VFeIrPt (space group Pmmm), substitutional Ru on the Fe site (Ru_Fe), 1 in 8 by GGA-PBEsol (remark: doubtful) => DOS near E_F (about ±0.4 eV) 0.828 states/eV per atom, spin polarization around the Fermi energy -30.94 %, net spin magnetic moment per cell 10.12 Bohr magnetons, maximum site-projected spin moment 2.261 Bohr magnetons
Sc3MnAl3Si2 (space group P31m), substitutional Ge on the Si site (Ge_Si), 1 in 6 by LDA (remark: not the ground state) => DOS near E_F (about ±0.4 eV) 0.543 states/eV per atom, spin polarization around the Fermi energy -43.39 %, net spin magnetic moment per cell 4.639 Bohr magnetons, maximum site-projected spin moment 2.131 Bohr magnetons
Sc2BiS (space group R-3m), substitutional Se on the S site (Se_S), 1 in 7 by LDA => DOS near E_F (about ±0.4 eV) 0.524 states/eV per atom
Sc2InAlC (space group P4/mmm) by GGA-PBEsol => DOS near E_F (about ±0.4 eV) 0.269 states/eV per atom, G_Hill 84.90 GPa, VRH Young's modulus 202.9 GPa, elastic stiffness coefficient c11 234.7 GPa, elastic stiffness coefficient c12 21.42 GPa, elastic stiffness coefficient c13 70.79 GPa
TaPtTe5 (space group Cmcm) by HSE06+D3(BJ) => DOS near E_F (about ±0.4 eV) 0.196 states/eV per atom
Ti5Al11 (space group P4mm) by r²SCAN => DOS near E_F (about ±0.4 eV) 0.426 states/eV per atom
Fe2P-type Pd2Si, substitutional Al on the Pd site (Al_Pd) (11-fold site), 2.78% Al by GGA-PBEsol => DOS near E_F (about ±0.4 eV) 0.161 states/eV per atom
Au4Pd3 (space group Immm) by LDA => DOS near E_F (about ±0.4 eV) 0.734 states/eV per atom
ScRhGaAl4 (space group P4/mmm), neutral Ga self-interstitial (Ga_i), 28-atom cell by MS-B86bl (remark: doubtful: a label or description may not fit the structure that was computed) => DOS near E_F (about ±0.4 eV) 0.364 states/eV per atom
ZrCoHg (space group P-62m) by WC => DOS near E_F (about ±0.4 eV) 0.983 states/eV per atom, spin polarization around the Fermi energy -3.60 %
Zr5Cu3 (space group P4/mmm), neutral Zr vacancy (V_Zr) (site 1 of 3), 32-atom cell by r²SCAN => DOS near E_F (about ±0.4 eV) 0.799 states/eV per atom
Ca2Ga7Ge (space group P-4m2), neutral Ga self-interstitial (Ga_i), 30-atom cell by r²SCAN => DOS near E_F (about ±0.4 eV) 0.287 states/eV per atom